DFT results

a mean-field microkinetic model on r²SCAN+rVV10//rev-vdW-DF2 (worse than guessing on published processes) gives thermal ALD of Rh on Rh(111) from Rh(C2H4)2(acac), then O3, then H2 (doses: 10 Pa for 2 s then 100 Pa for 10 s then 100 Pa for 10 s, with 5 s purges, acac: acetylacetonate) (remark: this model missed its lab check; the model has no sink for the precursor's carbon, so any that stays limits growth; no sign that the precursor is stable; the slab's lower magnetic state isn't used) a highest temperature of the ALD window (scanned from 50 to 400 °C) of 400 °C.